Calculated properties

Compound, Space group, Case, Method, Remark, Result
Zr3Si5C8, P3m1, -, r2SCAN, -, heat of formation -0.1 eV per atom
Mn3Al5, Cmmm, -1.5% biaxial strain in the (001) plane, r2SCAN, -, average DOS within approximately ±0.4 eV of the Fermi level 0.368 states/eV per atom; largest single-site spin moment (m_max) 2.964 μ_B
Ti₄Mo₃, #8, -, PET-MAD-S 1.6 (machine-learned potential), -, frequency of the lowest Γ-point optical mode (negative values denote imaginary frequencies) 121.4 cm⁻¹
HgInGa₄Te₈, #111, -, PBEsol, -, heat of formation -0.2 eV per atom
Fr2CuCl5, P4/mmm, -, PBEsol, "doubtful: the k-mesh, or the interpolation on it, may be too coarse", magnetization M 0.1 μ_B/atom
Pb₂Sn₃O₈, #12, -, r2SCAN, -, "Hill shear modulus 32.52 GPa; VRH-averaged elastic modulus E 84.77 GPa; Poisson's ratio (Hill) 0.304; aggregate compressional wave velocity V_P 3.971 km/s; speed of sound (shear waves, polycrystal) 2.109 km/s"
LaMgBi₂, #139, -, SevenNet-0 (machine-learned potential), -, heat of formation -0.7 eV per atom
Ga₃Al₃As₄Sb₂, #156, -, PET-OMAD-S (machine-learned potential), -, heat of formation -0.2 eV per atom
Mo₂Ti₃Hf₂N₇, #160, in the Cr₂Ti₃Hf₂N₇ lattice, BEEF-vdW, -, average DOS within approximately ±0.4 eV of the Fermi level 0.469 states/eV per atom
Sr₄Cd₃Ga, #25, -, r2SCAN, -, "average DOS within approximately ±0.2 eV of the Fermi level 0.832 states/eV per atom; Hill shear modulus 11.43 GPa; VRH-averaged elastic modulus E 29.99 GPa; Poisson's ratio (Hill) 0.312; aggregate compressional wave velocity V_P 3.016 km/s; speed of sound (shear waves, polycrystal) 1.576 km/s"
TaNbVWTe8, Cm, +3% biaxial strain in the (100) plane, r2SCAN+rVV10, -, average DOS within approximately ±0.4 eV of the Fermi level 0.441 states/eV per atom; spin polarisation in the vicinity of the Fermi level -2.57 %; largest single-site spin moment (m_max) 1.796 μ_B; strain energy E_s 16.87 meV/atom; average of the two in-plane principal stresses (tension taken as positive) 3.167 GPa
PdGa₆, #123, -, PBEsol, -, volume per atom 18 Å³/atom
In5GaN2As4, Cm, -, PET-OMAD-S (machine-learned potential), -, volume per atom 23 Å³/atom
La₃Li₂Ga₂, #12, in the La₃Cu₂Ga₂ lattice, PBEsol, -, average DOS within approximately ±0.2 eV of the Fermi level 0.882 states/eV per atom
Fe₅Co₂Ni, #35, under uniaxial strain of +1% in the [100] direction, PBEsol+DMFT, -, maximum long-time d-shell magnetic moment in the paramagnetic phase 1.903 μ_B; maximum instantaneous local moment of a d shell 2.401 μ_B
LiO₂Br, #138, (001) in-plane biaxial strain of -1.2%, SCAN, -, computed E_gap 1.8 eV